Calculated properties

Ag1 In1 S1 Se1 in No. 24 by PBE0@PBE => calculated energy gap 1.84 eV
C1 N4 Si2 in No. 11, uniaxially strained by -1% along [010] by GFN1-xTB (tight binding) => volume 9.3 Å^3/atom
Fe2 Mn1 Ni9 in No. 164 by MEAM (force field) (remark: without LO-TO splitting) => top zone-centre optical mode 309 cm⁻¹
sodium bismuth sulfide in No. 166, pressurized to 1.5 GPa by GGA-PBEsol => volumetric change -3.192 %
magnesium germanium nitride in No. 156, (0001) in-plane biaxial strain of -0.5% by PET-MAD-S 1.6 (machine-learned potential) => volume 11.9 Å^3/atom
Al3PSb2 in Imm2 by DFT-LDA => compression modulus 65 GPa
N6 Nb1 Ta5 in No. 8 by r2SCAN meta-GGA => ΔH_f -1.37 eV per atom
MgZnTe2 in P-4m2, +2.4% biaxial strain in the (110) plane by GGA-PBE => reciprocal of the direction-averaged inverse hole effective mass 0.275 m_e, energy difference ΔE with respect to the unstrained lattice 4.836 meV atom⁻¹, mean biaxial stress (tension positive) 1.021 GPa